Task: estimate the hybrid DFT (HSE06) result for an N dangling bond (backed by three Ga) with S in place of the N near the interface of Al2O3 on GaN(0001) (interface 2 (Al2O3 on N-polar GaN(000-1)), 1.3 Å into the GaN) (remark: one site in one model; shallow levels aren't counted).
Answer: stable charge state q for EF anywhere in the GaN band gap 0.00 e

Task: estimate the DFT (r2SCAN) result for a Ga dangling bond (backed by three N) with added OH near the interface of Al2SiO5 on GaN(0001) (interface 1 (Al2SiO5 on Ga-polar GaN(0001)), 0.8 Å into the GaN) (remark: one site in one model; shallow levels aren't counted; a lower structure may be missing; the passivant also bonds to other atoms).
Answer: stable charge state q for EF anywhere in the GaN band gap 0.00 e

Q: What does DFT (r2SCAN) give for a vacant N site close to the coherent, pseudomorphic Al0.25Ga0.75N/GaN(0001) interface (1.0 Å deep in Al0.25Ga0.75N, from interface 1 (Ga-polar (0001) GaN against Al0.25Ga0.75N), 4-fold Ga coordinated) (remark: one site in one model; shallow levels aren't counted)?
A: The stable charge state q for EF anywhere in the GaN band gap is 1 e.